First-principles data

BaSr7Ga4Nb4O24 [#215], (210) surface by r2SCAN (remark: perhaps lowered by a distortion) → surface energy 1.45 J/m2
TiGe3O8 [#71], (001) surface by r2SCAN → surface energy 0.83 J/m2
thorium nitride Th3N4 [#220], (211) surface by r2SCAN → surface energy 1.30 J/m2
TiFeCo2 intermetallic [#225], (110) surface by r2SCAN → surface energy 2.48 J/m2
CF4 [#217], (411) surface by r2SCAN+rVV10 → surface energy 0.08 J/m2
LiMg2Ag intermetallic [#225], (110) surface by r2SCAN → surface energy 0.89 J/m2
CaGe2As2 [R-3m], (01-18) surface by r2SCAN+rVV10 → surface energy 0.58 J/m2
wurtzite AlN [#186], (21-30) surface by r2SCAN+rVV10 → surface energy 2.74 J/m2
TiNbRu2 intermetallic [#123], (113) surface by PBEsol → surface energy 2.79 J/m2
Li2In3Sn3 intermetallic [#164], (10-10) surface by r2SCAN → surface energy 0.51 J/m2
CsKTiMoN4 [Pca21], (010) surface by r2SCAN → surface energy 1.09 J/m2
AgCuMgGeTe4 [#82], (103) surface by r2SCAN+rVV10 → surface energy 0.49 J/m2